Computed values

formula, space group, experimental value, method, result
Li4FeAs2, No. 28, -, DFT (r2SCAN), crystal density 3.58 g/cc; ΔE vs. competing phases 64 meV/atom; cohesive energy per atom 3.00 eV/atom
ZnWO4·H2O, P-1, -, DFT-PBEsol, crystal density 5.24 g/cc
AuNbS2, P63/mmc, -, DFT-PBEsol, crystal density 8.13 g/cc; DOS at the Fermi level 0.11 per eV per atom
KIrSeS, P3m1, -, DFT (r2SCAN), crystal density 6.53 g/cc; ΔE vs. competing phases -32 meV/atom; cohesive energy per atom 4.17 eV/atom
CN, No. 58, -, DFT (r2SCAN), crystal density 3.51 g/cc; ΔE vs. competing phases 404 meV/atom; cohesive energy per atom 5.81 eV/atom
Mo3ZnGa2B3, Cmcm, -, DFT (r2SCAN), crystal density 8.37 g/cc; ΔE vs. competing phases 61 meV/atom; cohesive energy per atom 5.03 eV/atom; DOS at the Fermi level 0.22 per eV per atom
ZrRuRhCu, F-43m, -, DFT (LDA), crystal density 10.42 g/cc; DOS at the Fermi level 1.01 per eV per atom
Nb2Co2GaSb, No. 115, -, DFT (r2SCAN), crystal density 8.37 g/cc; cohesive energy per atom 4.99 eV/atom
(NH4)3Si4H8Cl3, P2, -, r2SCAN+rVV10, crystal density 1.42 g/cc; ΔE vs. competing phases 33 meV/atom; cohesive energy per atom 3.21 eV/atom
Bi4HgS2I2, C2/m, -, r2SCAN+D4, crystal density 7.08 g/cc
CsRh3S6, P-31m, -, DFT (r2SCAN), crystal density 3.98 g/cc; ΔE vs. competing phases 59 meV/atom; cohesive energy per atom 4.13 eV/atom; DOS at the Fermi level 0.88 per eV per atom
Sr3CaPt, No. 221, -, DFT (r2SCAN), crystal density 3.84 g/cc; ΔE vs. competing phases 65 meV/atom; cohesive energy per atom 3.06 eV/atom; DOS at the Fermi level 0.60 per eV per atom
Y2Ru2In, No. 127, -, DFT (r2SCAN), crystal density 7.74 g/cc; ΔE vs. competing phases 58 meV/atom; cohesive energy per atom 5.05 eV/atom; DOS at the Fermi level 0.57 per eV per atom
Li2SrAg2, No. 139, -, DFT (r2SCAN), crystal density 4.48 g/cc; ΔE vs. competing phases 19 meV/atom; cohesive energy per atom 2.32 eV/atom; DOS at the Fermi level 0.45 per eV per atom
AgPtO3, No. 65, -, hybrid DFT (HSE06), crystal density 9.80 g/cc; ΔE vs. competing phases 71 meV/atom
C15 SrPd2, -, density 8.474 g/cm³ (Cu2Mg type (C15)), DFT (r2SCAN), crystal density 8.23 g/cc; ΔE vs. competing phases -63 meV/atom; cohesive energy per atom 3.99 eV/atom; DOS at the Fermi level 0.32 per eV per atom